Simulation summary

Task: estimate the PBEsol result for Cd$_5$ZnS$_6$ in P3m1 (biaxial ε$_∥$ = +0.5%, (0001) plane).
Answer: calculated band gap 1.14 eV

Task: estimate the PBE result for Mg3CdGe4O8 in Pm.
Answer: mean Ge-site bond distance (CN = 4) 2.187 Å

Task: estimate the PBE+D3(BJ) result for HfTiI$_8$ in P2 (uniaxial strain ε = -1% along [100]).
Answer: reciprocal of the direction-averaged inverse hole effective mass 0.544 mₑ, total energy per atom referenced to zero strain 0.419 meV/atom and uniaxial stress (tension positive) -0.338 GPa

Task: estimate the SevenNet-0 (machine-learned potential) result for Pb$_5$SiC$_2$ in P3m1 ((0001)-plane biaxial strain: +1.5%, cell clamped out of plane).
Answer: total energy per atom referenced to zero strain 2.666 meV/atom and half-trace of the in-plane stress tensor (compression negative) 1.169 GPa

Task: estimate the PET-OMat-S (machine-learned potential) result for NaLiFe$_2$F$_6$ in Amm2 (uniaxial strain ε = -2% along [001]) (remark: doubtful: it relaxed to a cell whose proportions differ from the given one's by over 8%).
Answer: total energy per atom referenced to zero strain 0.924 meV/atom and uniaxial stress (tension positive) -1.240 GPa

Q: What does HSE06 give for Mg$_6$SnO$_7$ in R$\bar{3}$m?
A: The calculated smallest direct gap is 1.369 eV.

Task: estimate the RPBE result for RbPb$_2$PBr$_2$ in P$\bar{6}$m2 (biaxial ε$_∥$ = -1%, (0001) plane).
Answer: calculated band gap 0.46 eV

Q: What does r2SCAN give for SnSiO4 in C2221?
A: The effective mass of electrons is 0.54 mₑ.